Calculated properties

Hf3Pd2Al3 (space group P-62m), -2% uniaxial strain along [1-100] by r²SCAN → density of electronic states g(E) within roughly 0.2 eV on either side of the Fermi level 0.521 states/eV per atom